Simulation summary

- α-cristobalite SiO2(101) with 4.9 single silanols per nm², band of the O-H stretch of hydrogen-bonded OH bonded to Si (the higher in wavenumber of 2 such; one mode per cell) at the reacting site before the step Ge-O-H* + Hf(NMe2)4 → Ge-O-Hf(NMe2)3* + HNMe2 (earlier: GeCl4 binds at O-H and loses Cl as HCl, then H2O replaces the grafted group's Cl with OH, releasing HCl (three times)), 1.6 nm² cell: rev-vdW-DF2 (remark: such values missed their lab check in r2SCAN+rVV10) harmonic frequency 3468 cm⁻¹